Calculated properties

[HSE06 hybrid DFT] LaCuSe2 (lanthanum copper selenide) (P6_3/mmc, #194): mass density = 4.446 g/cm³, mean nearest-neighbour distance = 2.450 Å, lattice parameter a = 4.562 Å, length of lattice vector c = 14.94 Å, mean first-shell distance ⟨R⟩ for the Se site = 2.261 Å; vs observed: LaCuSe2 (monoclinic, P21/c): density 6.65 g/cm³ (X-ray)
[r2SCAN meta-GGA] La4SbP2Te (P2/m): mass density = 5.785 g/cm³, mean nearest-neighbour distance = 3.086 Å, lattice parameter a = 7.653 Å, unit cell dimension b = 4.419 Å, length of lattice vector c = 7.787 Å, angle between the a and c axes of the conventional cell = 109.1 degrees
[r2SCAN meta-GGA] Ag3PS4 (silver tetrathiophosphate) (I-42m, #121): mass density = 4.635 g/cm³, mean nearest-neighbour distance = 2.244 Å, lattice parameter a = 5.660 Å, length of lattice vector c = 10.80 Å, average Ag-site bond length (4 nearest neighbors) = 2.555 Å
[r2SCAN meta-GGA] CrPt7 intermetallic (I4/mmm, #139): mass density = 19.51 g/cm³, mean nearest-neighbour distance = 2.741 Å, lattice parameter a = 3.918 Å, length of lattice vector c = 15.72 Å, average Cr-site bond length (12 nearest neighbors) = 2.744 Å
[r2SCAN meta-GGA] Ge2Si11C (Imm2, #44): mass density = 2.937 g/cm³, mean nearest-neighbour distance = 2.287 Å, lattice parameter a = 3.755 Å, unit cell dimension b = 3.759 Å, length of lattice vector c = 37.34 Å, average Ge-site bond length (4 nearest neighbors) = 2.358 Å
[DFT (PBEsol)] AgTlTe2 (silver thallium telluride) (I-42d, #122): mass density = 6.967 g/cm³, mean nearest-neighbour distance = 2.767 Å, lattice parameter a = 6.451 Å, length of lattice vector c = 13.00 Å, average Ag-site bond length (4 nearest neighbors) = 2.732 Å
[r2SCAN meta-GGA] ZrW2 intermetallic (P6_3/mmc, #194): mass density = 13.71 g/cm³, mean nearest-neighbour distance = 2.822 Å, lattice parameter a = 5.428 Å, length of lattice vector c = 8.717 Å, average Zr-site bond length (16 nearest neighbors) = 3.198 Å; vs observed: ZrW2 (Cu2Mg type, Fd-3m): density 14.31 g/cm³
[r²SCAN+rVV10] VMo2TaSe8 (vanadium molybdenum tantalum selenide) (P3m1, #156): mass density = 6.905 g/cm³, mean nearest-neighbour distance = 2.540 Å, lattice parameter a = 3.357 Å, length of lattice vector c = 26.01 Å, average Se-site bond length (3 nearest neighbors) = 2.540 Å